Calculated properties

## gaseous MoCl4(NCMe)⁻, quartet, anion of: (acetonitrile)tetrachloromolybdenum
B2GP-PLYP-D3(BJ)//ωB97X-D3(BJ) results
electronic energy of the doublet relative to the quartet: 0.17 eV